Na2O8IBr (space group I-4m2)
functional: DFT-LDA
electron band mass: 0.45 m₀